Simulation summary

1. amorphous In-Zn oxide (In:Zn = 1:2), O atom (neighbours Zn at 2.03 Å (which has 5 O), In at 2.14 Å (6 O), Zn at 2.15 Å (4 O), In at 2.19 Å (5 O)), defect-free, quenched sample 4, 1 eV broadening, energy scale calibrated to ZnO's measured peak: LAK with a full core hole on r²SCAN geometries (remark: not checked against measurements; a learned potential made the glass) peak cross-section of the O K-edge absorption (1st of 2 peaks) 1.00 Mb, peak cross-section of the O K-edge absorption (2nd of 2 peaks) 0.77 Mb
2. amorphous indium gallium zinc oxide with an atomic ratio of In:Ga:Zn = 1:4:1, O atom (neighbours Zn at 1.88 Å (which has 4 O), Ga at 1.88 Å (4 O), Ga at 1.90 Å (5 O); 2.03 Å from the defect) at an O vacancy (charge +2; the missing O was bonded to 1 In, 2 Ga and 1 Zn; nearest metals Ga at 1.9 Å, Zn at 2.2 Å, In at 2.3 Å, Ga at 2.4 Å and Ga at 3.5 Å), 1 eV smearing, energy calibration from the experimental ZnO peak position: LAK with a full core hole on r²SCAN geometries (remark: not checked against measurements; a learned potential made the glass; includes a lasting rearrangement of the glass) peak cross-section of the O K-edge absorption (1st of 3 peaks) 1.22 Mb, peak cross-section of the O K-edge absorption (2nd of 3 peaks) 0.71 Mb, peak cross-section of the O K-edge absorption (3rd of 3 peaks) 0.52 Mb
3. amorphous indium gallium zinc oxide with an atomic ratio of In:Ga:Zn = 5:1:6, O atom (of a hydroxyl; neighbours Zn at 2.01 Å (which has 4 O), Zn at 2.08 Å (4 O), Zn at 2.14 Å (5 O); H at 0.974 Å; 0.97 Å from the defect) at interstitial H (charge +1; as a hydroxyl; nearest metals Zn at 2.5 Å, Zn at 2.5 Å, Zn at 2.5 Å, Zn at 2.6 Å and Zn at 2.8 Å), 1 eV smearing, energy calibration from the experimental ZnO peak position: r²SCAN with half a core hole (remark: not checked against measurements; a learned potential made the glass; includes a lasting rearrangement of the glass) peak cross-section of the O K-edge absorption (the only peak) 1.69 Mb
4. InGaZnO₄ (amorphous, low density, 5.53 g/cm³), O atom (neighbours Ga at 1.98 Å (which has 5 O), In at 2.08 Å (5 O), In at 2.24 Å (6 O), Zn at 2.30 Å (5 O)), quenched sample no. 7, free of defects, convolved with a 1 eV broadening function, energies calibrated on the observed peak of ZnO: r²SCAN with a full core hole (remark: not checked against measurements; a learned potential made the glass) peak cross-section of the O K-edge absorption (the only peak) 1.30 Mb
5. amorphous In-Ga-Zn oxide (In:Ga:Zn = 3:1:1), O atom (neighbours Ga at 1.85 Å (which has 4 O), In at 2.07 Å (6 O), In at 2.14 Å (6 O)), defect-free, quenched sample 5, 1 eV broadening, energy scale calibrated to ZnO's measured peak: LAK with a full core hole on r²SCAN geometries (remark: not checked against measurements; a learned potential made the glass) peak cross-section of the O K-edge absorption (1st of 2 peaks) 1.37 Mb, peak cross-section of the O K-edge absorption (2nd of 2 peaks) 0.80 Mb
6. amorphous In-Ga-Zn oxide (In:Ga:Zn = 1:3:6), O atom (neighbours Ga at 1.87 Å (which has 4 O), Zn at 1.99 Å (4 O), Zn at 2.02 Å (4 O), Zn at 2.26 Å (3 O); 3.45 Å from the defect) at an O vacancy (charge 0; the missing O was bonded to 4 Zn; nearest metals Zn at 1.6 Å, Zn at 1.8 Å, Zn at 1.8 Å, Zn at 2.9 Å and Zn at 3.1 Å), 1 eV broadening, energy scale calibrated to ZnO's measured peak: LAK with a full core hole on r²SCAN geometries (remark: not checked against measurements; a learned potential made the glass) peak cross-section of the O K-edge absorption (the only peak) 1.18 Mb
7. amorphous In-Ga oxide (In:Ga = 1:2), O atom (neighbours Ga at 1.82 Å (which has 5 O), Ga at 1.97 Å (5 O), In at 2.09 Å (5 O)), defect-free, quenched sample 5, 1 eV broadening, energy scale calibrated to ZnO's measured peak: r²SCAN with a full core hole (remark: not checked against measurements; a learned potential made the glass) peak cross-section of the O K-edge absorption (1st of 2 peaks) 0.78 Mb, peak cross-section of the O K-edge absorption (2nd of 2 peaks) 0.95 Mb
8. a-InZnO (In:Zn = 1:1), O atom (neighbours Zn at 1.94 Å (which has 4 O), Zn at 1.98 Å (5 O), In at 2.11 Å (5 O), In at 2.21 Å (6 O)), quenched sample no. 6, free of defects, convolved with a 1 eV broadening function, energies calibrated on the observed peak of ZnO: r²SCAN with a full core hole (remark: not checked against measurements; a learned potential made the glass) peak cross-section of the O K-edge absorption (1st of 3 peaks) 1.15 Mb, peak cross-section of the O K-edge absorption (2nd of 3 peaks) 0.86 Mb, peak cross-section of the O K-edge absorption (3rd of 3 peaks) 0.41 Mb
9. a-GaZnO (Ga:Zn = 1:5), O atom (neighbours Zn at 1.91 Å (which has 4 O), Zn at 1.99 Å (4 O), Zn at 2.02 Å (5 O), Zn at 2.03 Å (4 O); 3.3 Å from the defect) at an O vacancy (charge 0; the missing O was bonded to 2 Ga and 1 Zn; nearest metals Ga at 1.3 Å, Ga at 1.5 Å, Zn at 2.6 Å, Zn at 3.1 Å and Zn at 3.1 Å), 1 eV smearing, energy calibration from the experimental ZnO peak position: r²SCAN with a full core hole (remark: not checked against measurements; a learned potential made the glass) peak cross-section of the O K-edge absorption (1st of 2 peaks) 1.24 Mb, peak cross-section of the O K-edge absorption (2nd of 2 peaks) 0.46 Mb
10. a-GaZnO (Ga:Zn = 1:1), O atom (neighbours Ga at 1.77 Å (which has 4 O), Ga at 1.78 Å (4 O)), quenched sample no. 8, free of defects, convolved with a 1 eV broadening function, energies calibrated on the observed peak of ZnO: LAK with a full core hole on r²SCAN geometries (remark: not checked against measurements; a learned potential made the glass) peak cross-section of the O K-edge absorption (1st of 4 peaks) 1.05 Mb, peak cross-section of the O K-edge absorption (2nd of 4 peaks) 0.41 Mb, peak cross-section of the O K-edge absorption (3rd of 4 peaks) 0.46 Mb, peak cross-section of the O K-edge absorption (4th of 4 peaks) 0.46 Mb
11. amorphous In-Ga-Zn oxide (In:Ga:Zn = 2:3:1), O atom (neighbours Ga at 1.90 Å (which has 4 O), Zn at 2.03 Å (4 O), In at 2.08 Å (4 O), In at 2.41 Å (5 O); 2.58 Å from the defect) at an O vacancy (charge +2; the missing O was bonded to 4 In; nearest metals In at 2.0 Å, In at 2.3 Å, In at 2.3 Å, In at 2.4 Å and Ga at 3.8 Å), 1 eV broadening, energy scale calibrated to ZnO's measured peak: LAK with a full core hole on r²SCAN geometries (remark: not checked against measurements; a learned potential made the glass; includes a lasting rearrangement of the glass) peak cross-section of the O K-edge absorption (1st of 2 peaks) 1.01 Mb, peak cross-section of the O K-edge absorption (2nd of 2 peaks) 1.03 Mb
12. amorphous indium gallium zinc oxide with an atomic ratio of In:Ga:Zn = 3:2:1, O atom (neighbours Ga at 1.85 Å (which has 4 O), Ga at 1.88 Å (4 O), Zn at 1.96 Å (5 O), In at 2.52 Å (6 O)), quenched sample no. 3, free of defects, convolved with a 1 eV broadening function, energies calibrated on the observed peak of ZnO: r²SCAN with half a core hole (remark: not checked against measurements; a learned potential made the glass) peak cross-section of the O K-edge absorption (1st of 2 peaks) 1.08 Mb, peak cross-section of the O K-edge absorption (2nd of 2 peaks) 1.21 Mb
13. amorphous indium gallium zinc oxide with an atomic ratio of In:Ga:Zn = 5:1:3, O atom (neighbours Ga at 1.80 Å (which has 4 O), In at 2.18 Å (6 O), In at 2.19 Å (6 O)), quenched sample no. 6, free of defects, convolved with a 1 eV broadening function, energies calibrated on the observed peak of ZnO: LAK with a full core hole on r²SCAN geometries (remark: not checked against measurements; a learned potential made the glass) peak cross-section of the O K-edge absorption (1st of 3 peaks) 1.18 Mb, peak cross-section of the O K-edge absorption (2nd of 3 peaks) 0.70 Mb, peak cross-section of the O K-edge absorption (3rd of 3 peaks) 0.33 Mb
14. amorphous indium gallium zinc oxide with an atomic ratio of In:Ga:Zn = 1:3:2, O atom (neighbours Ga at 1.84 Å (which has 4 O), Zn at 1.90 Å (4 O), Zn at 1.91 Å (4 O); 3.25 Å from the defect) at an O vacancy (charge 0; the missing O was bonded to 2 In and 1 Ga; nearest metals In at 1.3 Å, In at 1.8 Å, Ga at 2.9 Å, Zn at 3.3 Å and Zn at 3.5 Å), 1 eV smearing, energy calibration from the experimental ZnO peak position: LAK with a full core hole on r²SCAN geometries (remark: not checked against measurements; a learned potential made the glass) peak cross-section of the O K-edge absorption (1st of 3 peaks) 1.15 Mb, peak cross-section of the O K-edge absorption (2nd of 3 peaks) 0.83 Mb, peak cross-section of the O K-edge absorption (3rd of 3 peaks) 0.46 Mb
15. amorphous In-Ga-Zn oxide (In:Ga:Zn = 1:2:1), O atom (neighbours Ga at 1.80 Å (which has 4 O), Ga at 1.89 Å (5 O), Ga at 1.97 Å (5 O)), defect-free, quenched sample 8, 1 eV broadening, energy scale calibrated to ZnO's measured peak: r²SCAN with half a core hole (remark: not checked against measurements; a learned potential made the glass) peak cross-section of the O K-edge absorption (1st of 3 peaks) 1.05 Mb, peak cross-section of the O K-edge absorption (2nd of 3 peaks) 0.92 Mb, peak cross-section of the O K-edge absorption (3rd of 3 peaks) 0.64 Mb
16. a-InGaO (In:Ga = 1:5), O atom (neighbours Ga at 1.82 Å (which has 5 O), In at 2.07 Å (5 O), In at 2.08 Å (6 O)), quenched sample no. 5, free of defects, convolved with a 1 eV broadening function, energies calibrated on the observed peak of ZnO: r²SCAN with a full core hole (remark: not checked against measurements; a learned potential made the glass) peak cross-section of the O K-edge absorption (1st of 3 peaks) 1.05 Mb, peak cross-section of the O K-edge absorption (2nd of 3 peaks) 0.83 Mb, peak cross-section of the O K-edge absorption (3rd of 3 peaks) 0.77 Mb
17. a-GaZnO (Ga:Zn = 5:1), O atom (neighbours Ga at 1.85 Å (which has 4 O), Ga at 1.96 Å (4 O), Zn at 2.01 Å (4 O), Ga at 2.25 Å (5 O); 3.12 Å from the defect) at an O vacancy (charge +2; the missing O was bonded to 1 Ga and 2 Zn; nearest metals Ga at 2.3 Å, Zn at 2.9 Å, Ga at 2.9 Å, Zn at 2.9 Å and Ga at 3.3 Å), 1 eV smearing, energy calibration from the experimental ZnO peak position: r²SCAN with half a core hole (remark: not checked against measurements; a learned potential made the glass) peak cross-section of the O K-edge absorption (1st of 4 peaks) 1.51 Mb, peak cross-section of the O K-edge absorption (2nd of 4 peaks) 0.76 Mb, peak cross-section of the O K-edge absorption (3rd of 4 peaks) 0.85 Mb, peak cross-section of the O K-edge absorption (4th of 4 peaks) 0.64 Mb
18. amorphous Ga-Zn oxide (Ga:Zn = 1:2), O atom (neighbours Ga at 1.87 Å (which has 4 O), Zn at 1.97 Å (4 O), Zn at 2.03 Å (4 O), Zn at 2.43 Å (5 O); 2.29 Å from the defect) at an O vacancy (charge +2; the missing O was bonded to 1 Ga and 2 Zn; nearest metals Zn at 2.0 Å, Ga at 2.0 Å, Zn at 2.2 Å, Ga at 3.2 Å and Zn at 3.2 Å), 1 eV broadening, energy scale calibrated to ZnO's measured peak: r²SCAN with half a core hole (remark: not checked against measurements; a learned potential made the glass; includes a lasting rearrangement of the glass) peak cross-section of the O K-edge absorption (1st of 2 peaks) 1.19 Mb, peak cross-section of the O K-edge absorption (2nd of 2 peaks) 0.99 Mb
19. a-InZnO (In:Zn = 2:1), O atom (neighbours Zn at 2.03 Å (which has 4 O), In at 2.17 Å (5 O), In at 2.18 Å (5 O), In at 2.31 Å (5 O)), quenched sample no. 4, free of defects, convolved with a 1 eV broadening function, energies calibrated on the observed peak of ZnO: r²SCAN with a full core hole (remark: not checked against measurements; a learned potential made the glass) peak cross-section of the O K-edge absorption (1st of 2 peaks) 1.18 Mb, peak cross-section of the O K-edge absorption (2nd of 2 peaks) 0.78 Mb
20. amorphous In-Ga-Zn oxide (In:Ga:Zn = 2:2:1), O atom (neighbours Ga at 1.82 Å (which has 4 O), Ga at 2.06 Å (5 O), Zn at 2.06 Å (4 O), In at 2.25 Å (6 O)), defect-free, quenched sample 7, 1 eV broadening, energy scale calibrated to ZnO's measured peak: r²SCAN with half a core hole (remark: not checked against measurements; a learned potential made the glass) peak cross-section of the O K-edge absorption (1st of 4 peaks) 1.18 Mb, peak cross-section of the O K-edge absorption (2nd of 4 peaks) 0.88 Mb, peak cross-section of the O K-edge absorption (3rd of 4 peaks) 0.79 Mb, peak cross-section of the O K-edge absorption (4th of 4 peaks) 0.61 Mb
21. amorphous In-Ga-Zn oxide (In:Ga:Zn = 2:1:1), O atom (neighbours Ga at 1.82 Å (which has 4 O), In at 2.25 Å (6 O), In at 2.31 Å (6 O), In at 2.39 Å (6 O); 2.19 Å from the defect) at an O vacancy (charge +2; the missing O was bonded to 2 In and 1 Ga; nearest metals In at 2.0 Å, In at 2.3 Å, Ga at 2.5 Å, In at 3.1 Å and In at 3.4 Å), 1 eV broadening, energy scale calibrated to ZnO's measured peak: r²SCAN with a full core hole (remark: not checked against measurements; a learned potential made the glass; includes a lasting rearrangement of the glass) peak cross-section of the O K-edge absorption (1st of 2 peaks) 1.21 Mb, peak cross-section of the O K-edge absorption (2nd of 2 peaks) 0.87 Mb
22. a-InGaO (In:Ga = 2:1), O atom (neighbours Ga at 1.82 Å (which has 4 O), In at 2.04 Å (5 O), In at 2.19 Å (6 O)), quenched sample no. 4, free of defects, convolved with a 1 eV broadening function, energies calibrated on the observed peak of ZnO: r²SCAN with half a core hole (remark: not checked against measurements; a learned potential made the glass) peak cross-section of the O K-edge absorption (1st of 4 peaks) 1.03 Mb, peak cross-section of the O K-edge absorption (2nd of 4 peaks) 0.93 Mb, peak cross-section of the O K-edge absorption (3rd of 4 peaks) 1.01 Mb, peak cross-section of the O K-edge absorption (4th of 4 peaks) 0.43 Mb
23. amorphous indium gallium zinc oxide with an atomic ratio of In:Ga:Zn = 3:1:2, O atom (of a hydroxyl; neighbours Zn at 2.08 Å (which has 5 O), In at 2.16 Å (6 O); H at 0.976 Å; 0.98 Å from the defect) at interstitial H (charge +1; as a hydroxyl; nearest metals In at 2.4 Å, In at 2.4 Å, Ga at 2.4 Å, Zn at 2.6 Å and Zn at 3.2 Å), 1 eV smearing, energy calibration from the experimental ZnO peak position: LAK with a full core hole on r²SCAN geometries (remark: not checked against measurements; a learned potential made the glass) peak cross-section of the O K-edge absorption (1st of 3 peaks) 1.41 Mb, peak cross-section of the O K-edge absorption (2nd of 3 peaks) 0.78 Mb, peak cross-section of the O K-edge absorption (3rd of 3 peaks) 0.56 Mb
24. amorphous indium gallium zinc oxide with an atomic ratio of In:Ga:Zn = 2:1:2, O atom (neighbours Zn at 1.92 Å (which has 4 O), Zn at 2.00 Å (4 O), In at 2.05 Å (6 O)), quenched sample no. 7, free of defects, convolved with a 1 eV broadening function, energies calibrated on the observed peak of ZnO: LAK with a full core hole on r²SCAN geometries (remark: not checked against measurements; a learned potential made the glass) peak cross-section of the O K-edge absorption (1st of 4 peaks) 0.68 Mb, peak cross-section of the O K-edge absorption (2nd of 4 peaks) 0.67 Mb, peak cross-section of the O K-edge absorption (3rd of 4 peaks) 0.66 Mb, peak cross-section of the O K-edge absorption (4th of 4 peaks) 0.54 Mb